D03 FeCo3 by r²SCAN => ratio of the two largest principal plasma energies (smaller/larger) 1, total solar absorptance of a smooth, flat surface 32 %, daylight transmittance at a film thickness of 10 nm 24 %, negative of the ratio of the real to the imaginary part of the permittivity at 633 nm 0.13, optical reflectance for 633 nm light 55 %, ΔR between polarizations at 633 nm 0 points
BaSnSb2 (space group I4/mcm) by r²SCAN+rVV10 => ratio of the two largest principal plasma energies (smaller/larger) 0.83, total solar absorptance of a smooth, flat surface 58 %, daylight transmittance at a film thickness of 10 nm 24 %, negative of the ratio of the real to the imaginary part of the permittivity at 1550 nm 0.00, optical reflectance for 1550 nm light 36 %, ΔR between polarizations at 1550 nm 5 points
Ga4BiSb3 (space group P-43m), wavelength: 231, thickness: 10 by r²SCAN+rVV10 (remark: only rough, in a semimetal) => ratio of the two largest principal plasma energies (smaller/larger) 1
HfZr4C4 (space group C2/m) by r²SCAN => ratio of the two largest principal plasma energies (smaller/larger) 0.83, total solar absorptance of a smooth, flat surface 53 %, daylight transmittance at a film thickness of 10 nm 29 %, negative of the ratio of the real to the imaginary part of the permittivity at 633 nm 0.00, optical reflectance for 633 nm light 42 %, ΔR between polarizations at 633 nm 10 points
Ti7TaC8 (space group Fm-3m) by r²SCAN => ratio of the two largest principal plasma energies (smaller/larger) 1, total solar absorptance of a smooth, flat surface 51 %, daylight transmittance at a film thickness of 10 nm 26 %, negative of the ratio of the real to the imaginary part of the permittivity at 633 nm 0.00, optical reflectance for 633 nm light 46 %, ΔR between polarizations at 633 nm 0 points
Ti3SiN2 (space group P6_3/mmc) by r²SCAN => ratio of the two largest principal plasma energies (smaller/larger) 1, total solar absorptance of a smooth, flat surface 35 %, daylight transmittance at a film thickness of 10 nm 24 %, negative of the ratio of the real to the imaginary part of the permittivity at 633 nm 0.62, optical reflectance for 633 nm light 69 %, ΔR between polarizations at 633 nm 1 points
MnFeCo2 (space group Fm-3m) by r²SCAN => ratio of the two largest principal plasma energies (smaller/larger) 1, total solar absorptance of a smooth, flat surface 42 %, daylight transmittance at a film thickness of 10 nm 16 %, negative of the ratio of the real to the imaginary part of the permittivity at 633 nm 0.00, optical reflectance for 633 nm light 59 %, ΔR between polarizations at 633 nm 0 points
Ti5Ge3 (space group P63/mcm) by r²SCAN => ratio of the two largest principal plasma energies (smaller/larger) 0.71, total solar absorptance of a smooth, flat surface 46 %, daylight transmittance at a film thickness of 10 nm 25 %, negative of the ratio of the real to the imaginary part of the permittivity at 250 nm 0.00, optical reflectance for 250 nm light 39 %, ΔR between polarizations at 250 nm 0 points
Ti2NbPd (space group P4/mmm) by r²SCAN+rVV10 => ratio of the two largest principal plasma energies (smaller/larger) 1, total solar absorptance of a smooth, flat surface 35 %, daylight transmittance at a film thickness of 200 nm 0.00 %, negative of the ratio of the real to the imaginary part of the permittivity at 555 nm 0.40, optical reflectance for 555 nm light 63 %, ΔR between polarizations at 555 nm 14 points
Pd3C (space group R-3c) by r²SCAN => ratio of the two largest principal plasma energies (smaller/larger) 0.81, total solar absorptance of a smooth, flat surface 44 %, daylight transmittance at a film thickness of 10 nm 30 %, negative of the ratio of the real to the imaginary part of the permittivity at 633 nm 0.03, optical reflectance for 633 nm light 50 %, ΔR between polarizations at 633 nm 6 points
Sc2BiTe (space group Pbcm) by r²SCAN+rVV10 => ratio of the two largest principal plasma energies (smaller/larger) 0.75, total solar absorptance of a smooth, flat surface 61 %, daylight transmittance at a film thickness of 10 nm 36 %, negative of the ratio of the real to the imaginary part of the permittivity at 1064 nm 0.00, optical reflectance for 1064 nm light 36 %, ΔR between polarizations at 1064 nm 3 points
Cu3Cr4Se8 (space group Imm2) by r²SCAN => ratio of the two largest principal plasma energies (smaller/larger) 0.93, total solar absorptance of a smooth, flat surface 65 %, daylight transmittance at a film thickness of 10 nm 37 %, negative of the ratio of the real to the imaginary part of the permittivity at 633 nm 0.00, optical reflectance for 633 nm light 36 %, ΔR between polarizations at 633 nm 2 points
Sc4IrIn3 (space group P4/mmm) by r²SCAN => ratio of the two largest principal plasma energies (smaller/larger) 1, total solar absorptance of a smooth, flat surface 47 %, daylight transmittance at a film thickness of 10 nm 26 %, negative of the ratio of the real to the imaginary part of the permittivity at 532 nm 0.00, optical reflectance for 532 nm light 49 %, ΔR between polarizations at 532 nm 7 points
La2ZnBi4 (space group P-4m2) by r²SCAN => ratio of the two largest principal plasma energies (smaller/larger) 1, total solar absorptance of a smooth, flat surface 47 %, daylight transmittance at a film thickness of 200 nm 0.00 %, negative of the ratio of the real to the imaginary part of the permittivity at 555 nm 0.00, optical reflectance for 555 nm light 47 %, ΔR between polarizations at 555 nm 5 points
Pd2Zn (space group Pnma) by r²SCAN => ratio of the two largest principal plasma energies (smaller/larger) 0.99, total solar absorptance of a smooth, flat surface 35 %, daylight transmittance at a film thickness of 10 nm 24 %, negative of the ratio of the real to the imaginary part of the permittivity at 532 nm 0.52, optical reflectance for 532 nm light 62 %, ΔR between polarizations at 532 nm 3 points
Th5Rh2 (space group C2/c) by r²SCAN => ratio of the two largest principal plasma energies (smaller/larger) 0.88, total solar absorptance of a smooth, flat surface 30 %, daylight transmittance at a film thickness of 200 nm 0.00 %, negative of the ratio of the real to the imaginary part of the permittivity at 555 nm 0.62, optical reflectance for 555 nm light 67 %, ΔR between polarizations at 555 nm 4 points